Simulation summary

- crystalline NbPd gate on a-HfO2: r2SCAN (remark: a learned potential made the glass) vacuum WF of the gate electrode with the dielectric removed 4.131 eV, rigid work of separation 2.809 J/m2
- Al3Ni gate on a-Al2O3: r2SCAN (remark: a learned potential made the glass) vacuum WF of the gate electrode with the dielectric removed 4.161 eV, rigid work of separation 1.516 J/m2
- Co3Pt gate on a-HfO2: r2SCAN (remark: a learned potential made the glass) vacuum WF of the gate electrode with the dielectric removed 4.464 eV, rigid work of separation 1.918 J/m2
- crystalline W gate on a-ZrO2: r2SCAN (remark: a learned potential made the glass) vacuum WF of the gate electrode with the dielectric removed 4.826 eV, rigid work of separation 2.929 J/m2
- Ga3Si gate on a-HfO2: r2SCAN (remark: a learned potential made the glass) vacuum WF of the gate electrode with the dielectric removed 4.298 eV, rigid work of separation 1.167 J/m2
- Os gate on a-HfSiO4: r2SCAN (remark: a learned potential made the glass) vacuum WF of the gate electrode with the dielectric removed 4.855 eV, rigid work of separation 1.014 J/m2
- MoTi gate on a-HfO2: r2SCAN (remark: a learned potential made the glass) vacuum WF of the gate electrode with the dielectric removed 3.705 eV, rigid work of separation 3.559 J/m2
- crystalline Ta3AlN4 gate on a-ZrO2, interfacial oxygen 7 nm⁻²: r2SCAN (remark: a learned potential made the glass) vacuum WF of the gate electrode with the dielectric removed 6.050 eV
- crystalline Ni3Al gate on a-ZrO2, interfacial oxygen 2 nm⁻²: r2SCAN (remark: a learned potential made the glass) vacuum WF of the gate electrode with the dielectric removed 4.959 eV, rigid work of separation 2.441 J/m2
- Tl3Ag gate on a-Al2O3: r2SCAN (remark: a learned potential made the glass) vacuum WF of the gate electrode with the dielectric removed 3.465 eV, rigid work of separation 0.343 J/m2
- BiGa gate on a-ZrO2: r2SCAN (remark: a learned potential made the glass) vacuum WF of the gate electrode with the dielectric removed 4.108 eV, rigid work of separation 0.617 J/m2
- crystalline Al3Tc gate on a-Al2O3, interfacial oxygen 7 nm⁻²: r2SCAN (remark: a learned potential made the glass) vacuum WF of the gate electrode with the dielectric removed 4.828 eV, rigid work of separation 3.237 J/m2
- W3Tl gate on a-HfSiO4: r2SCAN (remark: a learned potential made the glass) vacuum WF of the gate electrode with the dielectric removed 4.077 eV, rigid work of separation 0.647 J/m2
- crystalline W gate on a-Al2O3, interfacial oxygen 4.5 nm⁻²: r2SCAN (remark: a learned potential made the glass) vacuum WF of the gate electrode with the dielectric removed 5.546 eV, rigid work of separation 3.298 J/m2
- Zr3Ir gate on a-HfO2: r2SCAN (remark: a learned potential made the glass) vacuum WF of the gate electrode with the dielectric removed 3.413 eV, rigid work of separation 3.608 J/m2
- crystalline W3ScN4 gate on a-HfO2, interfacial oxygen 2 nm⁻²: r2SCAN (remark: a learned potential made the glass) vacuum WF of the gate electrode with the dielectric removed 4.542 eV, rigid work of separation 3.767 J/m2
- Nb3La gate on a-Al2O3: r2SCAN (remark: a learned potential made the glass) vacuum WF of the gate electrode with the dielectric removed 2.683 eV, rigid work of separation 2.403 J/m2
- largely disordered BaNi gate on a-Al2O3, interfacial oxygen 7 nm⁻²: r2SCAN (remark: a learned potential made the glass) vacuum WF of the gate electrode with the dielectric removed 2.470 eV
- crystalline AuTi on amorphous Al2O3: r2SCAN (remark: a learned potential made the glass) vacuum WF of the gate electrode with the dielectric removed 3.838 eV, rigid work of separation 2.903 J/m2
- crystalline WZrN2 gate on a-HfSiO4: r2SCAN (remark: a learned potential made the glass) vacuum WF of the gate electrode with the dielectric removed 4.367 eV, rigid work of separation 0.963 J/m2
- crystalline Ir gate on a-HfSiO4, interfacial oxygen 7 nm⁻²: r2SCAN (remark: a learned potential made the glass) vacuum WF of the gate electrode with the dielectric removed 6.261 eV, rigid work of separation 0.803 J/m2
- HfNb gate on a-HfO2: r2SCAN (remark: a learned potential made the glass) vacuum WF of the gate electrode with the dielectric removed 3.604 eV, rigid work of separation 3.745 J/m2
- crystalline AlTi gate on a-Al2O3, interfacial oxygen 4.5 nm⁻²: r2SCAN (remark: a learned potential made the glass) vacuum WF of the gate electrode with the dielectric removed 4.095 eV, rigid work of separation 1.985 J/m2
- crystalline W3NbC4 gate on a-ZrO2, interfacial oxygen 4.5 nm⁻²: r2SCAN (remark: a learned potential made the glass) vacuum WF of the gate electrode with the dielectric removed 5.379 eV